crystal; symmetry; method; result
tetragonal Fe4AuAl5; No. 123; DFT (r2SCAN); N(EF) including spin-orbit coupling 0.41 per eV per atom
tetragonal Pt12Ga3Si; No. 123; DFT (r2SCAN); N(EF) including spin-orbit coupling 0.45 per eV per atom
monoclinic Ba3SrIr; No. 9; r²SCAN+rVV10; N(EF) including spin-orbit coupling 0.75 per eV per atom
cubic HfZrRhCu; No. 216; DFT (r2SCAN); "N(EF) including spin-orbit coupling 0.78 per eV per atom; E_coh (SOC) 5.66 eV/atom"
tetragonal LaIr2SnAs; No. 129; DFT (r2SCAN); N(EF) including spin-orbit coupling 0.33 per eV per atom
Zr3RhIrIn3; P-6; DFT (r2SCAN); N(EF) including spin-orbit coupling 0.34 per eV per atom
monoclinic La2Cu2Au; No. 12; DFT (r2SCAN); N(EF) including spin-orbit coupling 0.75 per eV per atom
orthorhombic Y2PtSe; No. 63; DFT (r2SCAN); N(EF) including spin-orbit coupling 0.62 per eV per atom
tetragonal Nb3Ru2Au; No. 123; DFT (r2SCAN); N(EF) including spin-orbit coupling 0.75 per eV per atom
V2Pd4Pt3; C2/m; DFT (r2SCAN); N(EF) including spin-orbit coupling 0.83 per eV per atom
Pd13Sn2; P-1; DFT (r2SCAN); N(EF) including spin-orbit coupling 0.74 per eV per atom
RbCuZrTe2S; Cmcm; r²SCAN+rVV10; N(EF) including spin-orbit coupling 0.03 per eV per atom